{"compound": "Dy4Hg", "space_group": "R-3m", "method": "r2SCAN", "remark": "4f moments left out", "total magnetic moment per atom [μB/atom]": 0.0}
{"compound": "BaGe2O5 (barium digermanate)", "space_group": "Cmce", "method": "r2SCAN+rVV10", "degree of elongation of the equilibrium particle shape": 1.136, "flatness of the minimum-surface-energy crystal shape": 1.85, "area fraction of the dominant facet family in the Wulff shape [%]": 46, "weighted surface energy of the Wulff shape [J m-2]": 0.88, "ΔE_f (5 nm particle) [eV per atom]": -2.223, "ECS sphericity": 0.84}
{"compound": "Ti16Sn3MoO40", "space_group": "P1", "method": "r2SCAN", "shear modulus of elasticity [GPa]": 100, "Young's modulus [GPa]": 256}
{"compound": "Zr2Be2In", "space_group": "P4/mbm", "system": "(001) surface", "method": "r2SCAN", "surface formation energy [J m-2]": 2.1}
{"compound": "Zn2WO4", "space_group": "C2/c", "method": "PBE0", "mean atomic volume [Å^3/atom]": 14}
{"compound": "TiNb2C2", "space_group": "R-3m", "method": "r2SCAN, at 300 K with vibrations", "equilibrium volume at room temperature (r2SCAN + phonons) [Å^3/atom]": 12.63}
{"compound": "AgZn2InTe4", "space_group": "I-42m", "method": "r2SCAN", "remark": "no self-trapped carrier was found", "self-trapping energy E_ST of a hole [eV]": 0.00}
{"compound": "CoPt3(111) surface", "space_group": "Pm-3m", "method": "r2SCAN", "remark": "on (111), O next to Co, H to Pt", "energy barrier for H2O dissociation from the molecularly adsorbed state (r²SCAN) [eV]": 0.97, "ΔE‡_diss from H2O(g) (r²SCAN) [eV]": 0.43, "H2O dissociation TS energy (r2SCAN) [eV]": 0.425}